Calculated properties

Crystal	Case	Theory	Remark	Solution energy (taking up hexagonal Nd2O3 and giving off monoclinic HfO2) [eV per Nd]
slab model of the orthorhombic Pca21 HfO2 (001) surface (free-standing, 6 cation layers)	c as the polar axis, per 1×2 cell of area 52 Å²: 2 Nd replacing Hf in the innermost layers, 1 O missing, negative surface decorated with 2 H⁺ and positive surface with as many OH⁻	PBEsol on r²SCAN+rVV10 geometries	not checked against measurements; the doped film is only metastable	-0.07